Compound; Symmetry; System; Theory; Remark; γ_surf [J m⁻²]
Th3TeO8; Cm; (010) surface; r2SCAN+rVV10; -; 1.22
(231) tetragonal SnSi9 surface; I-4, tetragonal; -; r²SCAN; may be polar; 1.45
(110) orthorhombic MgGaCrO4 surface; Imma, orthorhombic; -; r²SCAN; -; 1.46
Zn3AsTe2; Cc; (110) surface; r²SCAN; -; 0.33
(100) monoclinic Sr3LaSc8O16 surface; Pm, monoclinic; -; r²SCAN; -; 1.20
(116) tetragonal Be2GeSiAs4 surface; I-4, tetragonal; -; r²SCAN; -; 1.06
BaCu6Si2; Cmcm; (113) surface; r²SCAN; -; 1.15
(001) orthorhombic Ir8Pd3Hg3CdGa9 surface; Pmm2, orthorhombic; -; r²SCAN; -; 0.36
(1-10) triclinic Cu4Mo5O17 surface; P-1, triclinic; -; r²SCAN; -; 0.40
NiGe; P213; (201) surface, no spin; r²SCAN; perhaps lowered by a distortion; 0.59
(10-10) trigonal Ba2Ir surface; P-3m1, trigonal; -; r2SCAN+rVV10; perhaps lowered by a distortion; 0.24
(01-12) rhombohedral Ba3Lu4O9 surface; R32, rhombohedral; -; r²SCAN; perhaps lowered by a distortion; 0.93
monoclinic cobalt monophosphide (CoP); P2_1/c, monoclinic; (100)-oriented surface; r²SCAN; -; 0.87
(001) monoclinic MnFeSi2 surface; P2_1, monoclinic; -; r²SCAN; -; 1.89
(010) monoclinic HfTi3O8 surface; P2/c, monoclinic; -; r2SCAN+rVV10; -; 1.17
TlScW2O8; P2/c; (100) surface; r²SCAN; may be polar; 0.80
NaAgCl2; R-3m; (01-15) surface; r²SCAN; -; 0.33
AgCu9Be5Si5Te20; I-4; (122) surface; r2SCAN+rVV10; may be polar; 0.59
(101) triclinic La31YCTe23 surface; P1, triclinic; -; r2SCAN+rVV10; -; 0.97
(10-10) hexagonal LiCu3AlSbO6 surface; P-6c2, hexagonal; -; r²SCAN; may be polar; 1.10
Zn26PdO27; I4/mmm; (110) surface; r²SCAN; -; 0.78
(10-10) hexagonal Zr3V2Si3C surface; P6_3/mcm, hexagonal; -; GGA-PBEsol; -; 2.22
(10-14) rhombohedral Gd2VO2Se2 surface; R-3m, rhombohedral; -; r²SCAN; -; 0.93
(012) orthorhombic SiC2H3F3 surface; Pma2, orthorhombic; -; r2SCAN+rVV10; -; 0.10
(001) tetragonal KIn6As5Te2 surface; P-4m2, tetragonal; -; r²SCAN; -; 0.25
(100) orthorhombic Ba2Si5N8 surface; Pmn2_1, orthorhombic; -; r²SCAN; -; 1.76
(110) tetragonal MgMo2O6 surface; P4_2/mnm, tetragonal; -; r2SCAN+rVV10; -; 0.81
monoclinic thallium(I) trithiocarbonate (Tl2CS3); C2/c, monoclinic; (31-1)-oriented surface; r2SCAN+rVV10; perhaps lowered by a distortion; 0.30
(110) tetragonal Zr2MoCN surface; P4/nmm, tetragonal; -; r²SCAN; -; 1.92
Sc5Ge3; P63/mcm; (10-10) surface; r²SCAN; -; 1.59
Hf3Ir2CuInSb2; Imm2; (031) surface; r²SCAN; may be polar; 1.72
(111) orthorhombic Rb2HgH4 surface; Fddd, orthorhombic; -; r²SCAN; -; 0.17